First-principles data

## zinc-blende GaAs, As antisite on the Ga site (As_{Ga}), charge 0, atom: As with 4 As at 2.57 to 2.61 Å, part of the defect
HSE06 ΔSCF on r²SCAN geometries results
remark: such values missed their lab check; one k-point can split like atoms by about 0.3 eV
ΔBE(As 3d) vs. defect-free bulk: 0.83 eV

## Al2O3/In0.5Ga0.5As(001) stack (As-terminated substrate), As atom (bonded to 1 H at 1.50 Å, 1 As at 2.48 Å, 1 Ga at 2.57 Å and 1 In at 2.66 Å; 1.4 Å into the In0.5Ga0.5As from the interface) in a stack
PBEsol ΔSCF on HSE06 geometries results
remark: atoms' shifts narrowly missed their lab check; one small model of the interface; the alloy is an ordered stand-in
core-level shift (CLS) of As 3d from its mean binding energy at interior sites of the In0.5Ga0.5As: 0.80 eV
initial-state contribution to the As 3d core-level shift relative to the mean line inside the In0.5Ga0.5As: 0.60 eV
As 3d final-state shift vs. the mean BE inside the In0.5Ga0.5As layer: 0.20 eV

## CuAu-type In0.5Ga0.5As, H in an interstitial position neighboring an As vacancy (H_{i}–V_{As}), In and Ga in alternate (001) planes (the real alloy is mostly random), charge 0, atom: As with 2 Ga at 2.41 to 2.49 Å and 2 In at 2.65 to 2.66 Å, 4.0 Å from the defect
HSE06 ΔSCF on r²SCAN geometries results
remark: such values missed their lab check; one k-point can split like atoms by about 0.3 eV
ΔBE(As 3d) vs. defect-free bulk: 0.23 eV

## m-ZrO2, As replacing Zr (As_{Zr}), charge -1, atom: As with 3 O at 1.82 to 1.86 Å, part of the defect
HSE06 ΔSCF on r²SCAN geometries results
remark: such values missed their lab check
As 3d binding energy minus that of arsenic substituting for zirconium in charge state +1: -1.66 eV

## diamond cubic Si (#227), C on a lattice site neighboring As on a lattice site (C_{Si}–As_{Si}), charge -1, atom: As with 3 Si at 2.38 to 2.39 Å and 1 C at 3.02 Å, part of the defect
HSE06 ΔSCF on r²SCAN geometries results
remark: such values missed their lab check; one k-point can split like atoms by about 0.3 eV
As 3d binding energy minus that of arsenic substituting for silicon in charge state +1: -1.64 eV

## HfO2/GaAs(110), As atom (bonded to 4 Ga at 2.44 to 2.63 Å; 2.8 Å into the GaAs from the interface) in a stack
PBEsol ΔSCF on HSE06 geometries results
remark: atoms' shifts narrowly missed their lab check; one small model of the interface
core-level shift (CLS) of As 3d from its mean binding energy at interior sites of the GaAs: 0.00 eV
initial-state contribution to the As 3d core-level shift relative to the mean line inside the GaAs: 0.04 eV
As 3d final-state shift vs. the mean BE inside the GaAs layer: -0.04 eV

## tetragonal GeO2, H in an interstitial position neighboring As replacing Ge (H_{i}–As_{Ge}), charge 0, atom: As with 6 O at 1.86 to 2.31 Å, part of the defect
r²SCAN ΔSCF results
remark: such values missed their lab check
As 3d binding energy minus that of arsenic substituting for germanium in charge state +1: -2.39 eV
initial-state component of the As 3d XPS chemical shift, referenced to arsenic substituting for germanium in the +1 charge state: -2.81 eV
final-state screening term in ΔE_B(As 3d) relative to As_Ge(q = +1): 0.42 eV

## alpha-Al2O3 (#167), As replacing Al (As_{Al}), charge -2, atom: As with 3 O at 2.00 Å, part of the defect
r²SCAN ΔSCF results
remark: such values missed their lab check
As 3d binding energy minus that of arsenic substituting for aluminum in charge state +2: -6.33 eV
initial-state component of the As 3d XPS chemical shift, referenced to arsenic substituting for aluminum in the +2 charge state: -6.83 eV
final-state screening term in ΔE_B(As 3d) relative to As_Al(q = +2): 0.50 eV